r²SCAN+rVV10 run on hydroxylated monoclinic ZrO2(-111) surface (4.5 bridging OH/nm²), surface Zr atom (bonded to 6 O and H, and to C of the adsorbate; 1.3 Å below the adsorbate-free surface's top heavy atom) beside intact adsorbed InMe3, θ = 0.75 nm⁻² (remark: a bond of the surface opens) finished: shortest bond length Zr-O = 2.03 Å, longest bond length Zr-O = 2.22 Å, bond length Zr-H = 2.35 Å, bond length Zr-C (to the adsorbate) = 2.79 Å